Compound	System	Theory	Distance from the yttrium centre to a ligand sulfur atom [Å]	S-Y-S bond angle [degrees]
gaseous Y(SH)2⁻	singlet, anion of: bis(sulfanyl)yttrium	ωB97X-D3(BJ)	2.573	148
gaseous Y(SMe)3⁻	doublet, anion of: tris(methanethiolato)yttrium	ωB97X-D3(BJ)	2.580	112